Calculated properties

Calculations on cyclo[CCH2CH2CHCHCH2CH2CH]_ads → cyclo[CCH2CH2CHCHCHCH2CH]_ads + H_ads at the rhodium (211) surface with RPBE//rev-vdW-DF2 (remark: not checked against measurements) yield a reaction energy relative to isolated adsorbed species, without coadsorbate interactions of -0.15 eV.
Calculations on the reaction O-H* + MoOCl4 → O-MoCl4(OH)* on TiN(111), with a full layer of O in the places of the next N, and H on one O in three (0.93 nm² cell, gas at 10 Pa) with transition-state theory on optB88-vdW//r²SCAN+rVV10 (remark: r2SCAN+rVV10 missed its lab check on sticking probabilities; includes a rearrangement of the surface; the product can fall back, so it assumes a further step that takes 1 s) yield a log10 of the net turnover frequency in s⁻¹ at 150 °C, neglecting competing reactions of -4.9, a log10 of the net turnover frequency in s⁻¹ at 250 °C, neglecting competing reactions of -3.8, a log10 of the net turnover frequency in s⁻¹ at 350 °C, neglecting competing reactions of -3.2 and a log10 of the net turnover frequency in s⁻¹ at 450 °C, neglecting competing reactions of -4.1.
With r²SCAN+rVV10, we obtain for Zn_Ga point defect in suspended monolayer GaS (remark: not checked against measurements) a formation energy when neutral (from hcp Zn and solid Ga) of 1.01 eV.
With HSE06 (relaxed in HSE06), we obtain for (O2)_i in a-GaZnO (Ga:Zn = 1:5) (at a site beside a void where it rests at charge 0 as a triplet O2 molecule, with O bonded to Zn at 2.29 Å, and O bonded to Zn at 2.44 Å) (remark: a learned potential made the glass; not checked against measurements, and a related check on crystals missed; one site in one model; includes a lasting rearrangement of the glass) a (2-/-) level's depth below the conduction band minimum of 0.69 eV.
Calculations on Zr on Hf's site next to interstitial H in monoclinic HfO2 [P21/c] (charge +1, C1 symmetry, local vibrational mode: the highest of 2, mainly a stretch of O-H) with HSE06 at r²SCAN's lattice yield a harmonic frequency of 3554 cm-1.
Calculations on Ru replacing C (Ru_C) in 3C-SiC (using elemental reference phases for the atomic chemical potentials) with rev-vdW-DF2 with HSE06 band edges (remark: not converged with the cell's size; not checked against measurements) yield a midgap formation energy of 4.99 eV and a stable charge state q at midgap EF of 0.00 e.
Calculations on the reaction Mo(CO)6 → Mo(CO)5* + CO at a full inhibitor layer of isopropanol (bound by iPrOH + OH* → C3H7O* + H2O; 3.6 per nm²), less one molecule per cell, on a-Al2O3 with an OH site density of 7.2 sites/nm² (slab cell with a surface area of 1.11 nm²) with optB88-vdW//r²SCAN+rVV10 (remark: not checked against measurements; one patch of a glass that a learned potential made; the slab has a lower form) yield a TS energy relative to separated reactants of 0.79 eV, an activation barrier relative to the adsorbed state of 1.63 eV, an adsorbed-product state energy with respect to the isolated reactants of 0.45 eV and a reaction energy to the fully separated products, referenced to the separated reactants of 0.56 eV.
Calculations on the post-reactive complex for MoF5 + BH3 → MoHF4 + BH2F (ligand exchange, gas phase) (doublet state) with r²SCAN-D4//ωB97X-D3(BJ) (remark: not checked against measurements) yield a relative enthalpy at 298 K (vs. separated reactants) of -82.2 kJ/mol.
Calculations on Si-substituted InP (F-43m, 3.7% Si occupancy on the P site, 7.3×10²⁰ cm⁻³) (periodically repeated neutral impurity, at the pure host's r2SCAN+rVV10 lattice constants, SOC not included) with HSE06 on r²SCAN geometries (remark: not checked against measurements) yield a rigid-band EV − EF of the undoped host at the same hole density of 0.204 eV and an electronic density of states at EF from the undoped band structure, held rigid with the same number of valence band holes of 5.5e+21 per eV per cm³.
Calculations on F diffusion along the Σ3 (111)[1-10] symmetric tilt grain boundary in bcc Mo with RPBE (remark: the same calculation in r2SCAN missed its lab check) yield an energy barrier for interstitial fluorine migration parallel to [1-10] of 0.67 eV and an energy barrier for interstitial fluorine migration parallel to [11-2] of 0.68 eV.
Calculations on an O vacancy with added N near the interface of amorphous SiO2 on amorphous InGaZnO4 (1.3 Å into the amorphous InGaZnO4 from interface 1) with DFT-HSE06 (remark: one site in one model; the passivant doesn't stay bonded at the defect) yield an integrated spin density in charge state +4 of 1 Bohr magnetons, a length of the shortest bond formed by the N atom, with O, charge state +4 of 1.125 Å, a Q(N) from IAO analysis, charge state +4 of 0.17 e and a Hirshfeld spin moment of the N atom carrying the most spin, charge state +4 of 0.46 Bohr magnetons.
Calculations on the AlH3 adsorbate on W(110) with r²SCAN+rVV10//rev-vdW-DF2 (remark: the same calculation in rev-vdW-DF2 missed its lab check on binding energies) yield a Gibbs free energy change on adsorption (harmonic) at 200 °C and 10 Pa of -2.76 eV, a Gibbs free energy change on adsorption (harmonic) at 300 °C and 10 Pa of -2.52 eV and a Gibbs free energy change on adsorption (harmonic) at 400 °C and 10 Pa of -2.29 eV.
With r²SCAN-D4//ωB97X-D3(BJ), we obtain for the gas-phase dissociative ionization e⁻ + IrCp(C2Me2)(CO) → IrCp(CO) + MeC≡CMe⁺ + 2 e⁻ (C2Me2: 2-butyne) (remark: not checked against measurements; a ground state's spin is unsure) an Eth (thermochemical, 0 K) of 11.54 eV.
With DFT-r2SCAN, we obtain for Re replacing Zr (Re_Zr) in monoclinic ZrO2 [P21/c] a Bader charge of the Re atom in charge state +3 of 3.07 e, a Bader charge of the Re atom in charge state +2 of 2.83 e, a Bader charge of the Re atom in charge state +1 of 2.59 e, a Bader charge of the Re atom in charge state 0 of 2.28 e and a Bader charge of the Re atom in charge state -1 of 1.91 e.
Calculations on F2 on α-cristobalite SiO2 (101) with 4.9 CH3 groups bonded to Si per square nanometre (intact molecule, surface coverage 0.61 nm^-2) with RPBE-D3//r²SCAN+rVV10 (remark: not checked against measurements; at best metastable, as a reacted form is lower in r2SCAN+rVV10) yield an adsorption energy, negative when adsorption is favourable of -0.13 eV.
Calculations on the C–C complex (C_i–C_i) in diamond cubic Si (charge -1, spin 1/2, about Cs symmetry, nucleus: C with 3 Si at 1.77 to 1.81 Å, part of the defect, 2.66 Å from the atom with the most spin) with DFT-HSE06 yield a ¹³C isotropic hyperfine parameter a_iso of -1.23 MHz, a b(¹³C) (where A∥ = a + 2b) of -0.55 MHz, a N↑ − N↓ in the atom's Voronoi cell of 0.007 electrons and a p-projected spin magnetization within the atom's PAW sphere of 0.003 electrons.